Simulation summary

1. first intermediate in the aqueous cleavage of the Si-H bond of Si(OSiH3)(SiH3)2-H (a cluster model of silicon's native oxide) by HF with H3O⁺, 3 further explicit waters, etchant at 1 mol/L, its parts already together, associative path; at this point: adduct: B3LYP-D4/C-PCM Si-H distance (bond to the leaving group) 1.481 Å, Si-F distance (new bond) 1.735 Å, angle between the new bond and the bond to the leaving group 97 degrees
2. transition state in the aqueous cleavage of the Si-H bond of SiH(CH3)2-H (a cluster model of hydrogen-rich SiC or SiCO) by water, 3 further explicit waters, in pure water, direct path with no adduct; at this point: Si-O forms, Si-H breaks and 4 H transfers: B3LYP-D4/C-PCM Si-H distance (bond to the leaving group) 1.698 Å, magnitude of the imaginary frequency 692 cm-1, Si-O distance (forming bond) 1.856 Å, angle between the forming bond and the bond to the leaving group 168 degrees
3. the third transition state in the aqueous cleavage of the Si-H bond of SiH2(OH)-H by OH⁻, 3 further explicit waters, etchant at 1 mol/L, associative path; at this point: H transfer: B3LYP-D4/C-PCM Si-H distance (bond to the leaving group) 3.386 Å, magnitude of the imaginary frequency 1230 cm-1
4. the first intermediate in the aqueous cleavage of the Si-H bond of SiH-H on an edge of a ten-atom cage cut from silicon and capped with H, as on a (100) face (a cluster model of silicon) by OH⁻ with N(CH3)4⁺, 3 further explicit waters, etchant at 1 mol/L, its parts already together, associative path; at this point: adduct: B3LYP-D4/C-PCM Si-H distance (bond to the leaving group) 1.484 Å, Si-O distance (new bond) 1.770 Å, angle between the new bond and the bond to the leaving group 100 degrees
5. intermediate in the aqueous oxidation of the Si-H bond of Si(OH)-H on an edge of a ten-atom cage cut from silicon and capped with H, as on a (100) face (a cluster model of silicon) by ClO⁻, 3 further explicit waters, etchant at 1 mol/L, multistep oxidation; at this point: adduct: B3LYP-D4/C-PCM Si-H distance (bond to the leaving group) 1.493 Å